Calculated properties

ScFeAl2 (P4/mmm), (110) surface plane, t_film = 4.1 Å by hybrid DFT (HSE06) -> calculated band gap 0.0 eV
Mg4RhPd2Au (R-3m), (11-20) surface, 11.1 Å film by DFT (r2SCAN) -> E_vac − EF 4.2 eV
La3LuO6 (Cm) by DFT (PBEsol) -> electron effective mass 1.45 m0
TiRuSi (Pnma) by DFT (r2SCAN) -> electronic DOS in a window of about ±0.4 eV centered on the Fermi energy 0.443 states/eV per atom
full-Heusler MnCo2Al, Au_Co, 1/16 substitution by DFT (PBEsol) -> electronic DOS in a window of about ±0.4 eV centered on the Fermi energy 0.556 states/eV per atom, spin polarization near the Fermi level 66.01 %, net spin magnetization integrated over the cell 34.02 Bohr magnetons, largest atomic spin magnetic moment 2.726 Bohr magnetons
VPO5, Vac_V⁰ in a sheet, 28 atoms per supercell by hybrid DFT (HSE06) (remark: doubtful) -> electron affinity (EA) 7.2 eV
ScInTiZnN (Pmmm) by hybrid DFT (HSE06) (remark: doubtful: it includes the strain energy of another functional's geometry) -> mixing energy relative to Sc2TiZnN and In2TiZnN in the P4/mmm structure -55.16 meV per atom
AgCuHgSnTe4 (I-4) by hybrid DFT (HSE06) -> calculated largest gap near EF 0.425 eV, calculated occupied-unoccupied gap 0.425 eV